[a collision-limit estimate on PBE0-D3(BJ)] gas-phase reaction Sb(NMe2) → Sb + NMe2 (remark: not checked against measurements; a ground state's spin is unsure): upper-limit estimate of log10(k∞ / s⁻¹) at T = 200 °C = -4.2, upper-limit estimate of log10(k∞ / s⁻¹) at T = 300 °C = -0.7, upper-limit estimate of log10(k∞ / s⁻¹) at T = 400 °C = 1.7
[a collision-limit estimate on ωB97M-V//PBE0-D3(BJ)] the gas-phase reaction MoCpH(CO)3 → MoCp(CO)3 + H (remark: not checked against measurements): upper-limit estimate of log10(k∞ / s⁻¹) at T = 200 °C = -14.6, upper-limit estimate of log10(k∞ / s⁻¹) at T = 300 °C = -9.2, upper-limit estimate of log10(k∞ / s⁻¹) at T = 400 °C = -5.4
[a collision-limit estimate on CCSD(T)//PBE0-D3(BJ)] gas-phase reaction NbCl4(OtBu) → NbCl4 + OtBu (remark: not checked against measurements): upper-limit estimate of log10(k∞ / s⁻¹) at T = 200 °C = -18.8, upper-limit estimate of log10(k∞ / s⁻¹) at T = 300 °C = -12.1, upper-limit estimate of log10(k∞ / s⁻¹) at T = 400 °C = -7.4
[a collision-limit estimate on ωB97M-V//PBE0-D3(BJ)] gas-phase reaction GeF(OH)3 → GeF(OH)2 + OH (remark: not checked against measurements): upper-limit estimate of log10(k∞ / s⁻¹) at T = 200 °C = -29.5, upper-limit estimate of log10(k∞ / s⁻¹) at T = 300 °C = -21.3, upper-limit estimate of log10(k∞ / s⁻¹) at T = 400 °C = -15.5
[a collision-limit estimate on ωB97M-V//PBE0-D3(BJ)] the gas-phase reaction [Ba(NMe2)2]2 → 2 Ba(NMe2)2 (remark: not checked against measurements): upper-limit estimate of log10(k∞ / s⁻¹) at T = 200 °C = -5.5, upper-limit estimate of log10(k∞ / s⁻¹) at T = 300 °C = -1.2, upper-limit estimate of log10(k∞ / s⁻¹) at T = 400 °C = 1.7
[a collision-limit estimate on ωB97M-V//PBE0-D3(BJ)] gas-phase reaction Mg(dmamp)2 → Mg(dmamp) + dmamp, dmamp: 1-dimethylamino-2-methyl-2-propoxo (remark: not checked against measurements): upper-limit estimate of log10(k∞ / s⁻¹) at T = 200 °C = -33.3, upper-limit estimate of log10(k∞ / s⁻¹) at T = 300 °C = -23.7, upper-limit estimate of log10(k∞ / s⁻¹) at T = 400 °C = -16.9
[a collision-limit estimate on ωB97M(2)//PBE0-D3(BJ)] gas-phase reaction Ga(MeCp)3 → Ga(MeCp)2 + MeCp (remark: not checked against measurements): upper-limit estimate of log10(k∞ / s⁻¹) at T = 200 °C = -6.8, upper-limit estimate of log10(k∞ / s⁻¹) at T = 300 °C = -1.9, upper-limit estimate of log10(k∞ / s⁻¹) at T = 400 °C = 1.6
[a collision-limit estimate on CCSD(T)//PBE0-D3(BJ)] the gas-phase reaction NbO(OH)3 → NbO(OH)2 + OH (remark: not checked against measurements): upper-limit estimate of log10(k∞ / s⁻¹) at T = 200 °C = -35.9, upper-limit estimate of log10(k∞ / s⁻¹) at T = 300 °C = -26.4, upper-limit estimate of log10(k∞ / s⁻¹) at T = 400 °C = -19.8
[a collision-limit estimate on r2SCAN-D4//PBE0-D3(BJ)] gas-phase reaction Cu(EtCp) → Cu + EtCp (remark: not checked against measurements): upper-limit estimate of log10(k∞ / s⁻¹) at T = 200 °C = -6.0, upper-limit estimate of log10(k∞ / s⁻¹) at T = 300 °C = -2.1, upper-limit estimate of log10(k∞ / s⁻¹) at T = 400 °C = 0.7
[a collision-limit estimate on PBE0-D3(BJ)] gas-phase reaction Al(CF3)Cl2 → AlCl2 + CF3 (remark: not checked against measurements): upper-limit estimate of log10(k∞ / s⁻¹) at T = 200 °C = -14.1, upper-limit estimate of log10(k∞ / s⁻¹) at T = 300 °C = -8.4, upper-limit estimate of log10(k∞ / s⁻¹) at T = 400 °C = -4.5
[a collision-limit estimate on CCSD(T)//PBE0-D3(BJ)] gas-phase reaction SeH(NH2) → SeH + NH2 (remark: not checked against measurements): upper-limit estimate of log10(k∞ / s⁻¹) at T = 200 °C = -8.1, upper-limit estimate of log10(k∞ / s⁻¹) at T = 300 °C = -3.7, upper-limit estimate of log10(k∞ / s⁻¹) at T = 400 °C = -0.6
[a collision-limit estimate on PBE0-D3(BJ)] gas-phase reaction W(NtBu)2Et2 → W(NtBu)2Et + Et (remark: not checked against measurements): upper-limit estimate of log10(k∞ / s⁻¹) at T = 200 °C = -13.5, upper-limit estimate of log10(k∞ / s⁻¹) at T = 300 °C = -7.5, upper-limit estimate of log10(k∞ / s⁻¹) at T = 400 °C = -3.4
[a collision-limit estimate on ωB97M(2)//PBE0-D3(BJ)] gas-phase reaction Sb(NHtBu)3 → Sb(NHtBu)2 + NHtBu (remark: not checked against measurements): upper-limit estimate of log10(k∞ / s⁻¹) at T = 200 °C = -8.7, upper-limit estimate of log10(k∞ / s⁻¹) at T = 300 °C = -3.5, upper-limit estimate of log10(k∞ / s⁻¹) at T = 400 °C = 0.1
[a collision-limit estimate on ωB97M(2)//PBE0-D3(BJ)] gas-phase reaction MoMeCl5 → MoCl5 + Me (remark: not checked against measurements): upper-limit estimate of log10(k∞ / s⁻¹) at T = 200 °C = 11.5, upper-limit estimate of log10(k∞ / s⁻¹) at T = 300 °C = 12.6
[a collision-limit estimate on ωB97M-V//PBE0-D3(BJ)] the gas-phase reaction [InBr]2 → 2 InBr (remark: not checked against measurements): upper-limit estimate of log10(k∞ / s⁻¹) at T = 200 °C = 7.3, upper-limit estimate of log10(k∞ / s⁻¹) at T = 300 °C = 8.9, upper-limit estimate of log10(k∞ / s⁻¹) at T = 400 °C = 10.1
[a collision-limit estimate on ωB97M(2)//PBE0-D3(BJ)] gas-phase reaction BiMe2(SMe) → BiMe2 + SMe (remark: not checked against measurements): upper-limit estimate of log10(k∞ / s⁻¹) at T = 200 °C = -6.5, upper-limit estimate of log10(k∞ / s⁻¹) at T = 300 °C = -2.2, upper-limit estimate of log10(k∞ / s⁻¹) at T = 400 °C = 0.8
[a collision-limit estimate on ωB97M-V//PBE0-D3(BJ)] the gas-phase reaction RhCp(CO)(NMe3) → RhCp(CO) + NMe3 (remark: not checked against measurements; a ground state's spin is unsure): upper-limit estimate of log10(k∞ / s⁻¹) at T = 200 °C = 3.8, upper-limit estimate of log10(k∞ / s⁻¹) at T = 300 °C = 6.5, upper-limit estimate of log10(k∞ / s⁻¹) at T = 400 °C = 8.3
[a collision-limit estimate on PBE0-D3(BJ)] the gas-phase reaction ZnCl(NEt2) → Zn(NEt2) + Cl (remark: not checked against measurements): upper-limit estimate of log10(k∞ / s⁻¹) at T = 200 °C = -32.3, upper-limit estimate of log10(k∞ / s⁻¹) at T = 300 °C = -23.6, upper-limit estimate of log10(k∞ / s⁻¹) at T = 400 °C = -17.6
[a collision-limit estimate on r2SCAN-D4//PBE0-D3(BJ)] the gas-phase reaction TaF5(NHMe2) → TaF5 + HNMe2 (remark: not checked against measurements): upper-limit estimate of log10(k∞ / s⁻¹) at T = 200 °C = 3.0, upper-limit estimate of log10(k∞ / s⁻¹) at T = 300 °C = 5.7, upper-limit estimate of log10(k∞ / s⁻¹) at T = 400 °C = 7.5
[a collision-limit estimate on ωB97M-V//PBE0-D3(BJ)] gas-phase reaction Co(C2H4)(CO)2(NO) → Co(CO)2(NO) + C2H4 (remark: not checked against measurements; the functionals disagree widely; spin-contaminated): upper-limit estimate of log10(k∞ / s⁻¹) at T = 200 °C = 9.1, upper-limit estimate of log10(k∞ / s⁻¹) at T = 300 °C = 10.7, upper-limit estimate of log10(k∞ / s⁻¹) at T = 400 °C = 11.9
[a collision-limit estimate on CCSD(T)//PBE0-D3(BJ)] gas-phase reaction Ni(CO)3(CNMe) → Ni(CO)2(CNMe) + CO, CNMe: methyl isocyanide (remark: not checked against measurements): upper-limit estimate of log10(k∞ / s⁻¹) at T = 200 °C = 4.5, upper-limit estimate of log10(k∞ / s⁻¹) at T = 300 °C = 6.9, upper-limit estimate of log10(k∞ / s⁻¹) at T = 400 °C = 8.6
[a collision-limit estimate on r2SCAN-D4//PBE0-D3(BJ)] gas-phase reaction ZrF4(NH2Me) → ZrF4 + MeNH2 (remark: not checked against measurements): upper-limit estimate of log10(k∞ / s⁻¹) at T = 200 °C = 6.2, upper-limit estimate of log10(k∞ / s⁻¹) at T = 300 °C = 8.2, upper-limit estimate of log10(k∞ / s⁻¹) at T = 400 °C = 9.5
[a collision-limit estimate on ωB97M-V//PBE0-D3(BJ)] gas-phase reaction TaF3Cl2 → TaF3Cl + Cl (remark: not checked against measurements): upper-limit estimate of log10(k∞ / s⁻¹) at T = 200 °C = -26.4, upper-limit estimate of log10(k∞ / s⁻¹) at T = 300 °C = -18.7, upper-limit estimate of log10(k∞ / s⁻¹) at T = 400 °C = -13.3
[a collision-limit estimate on r2SCAN-D4//PBE0-D3(BJ)] gas-phase reaction ScCp2Cl → ScCp2 + Cl (remark: not checked against measurements): upper-limit estimate of log10(k∞ / s⁻¹) at T = 200 °C = -37.0, upper-limit estimate of log10(k∞ / s⁻¹) at T = 300 °C = -27.6, upper-limit estimate of log10(k∞ / s⁻¹) at T = 400 °C = -21.0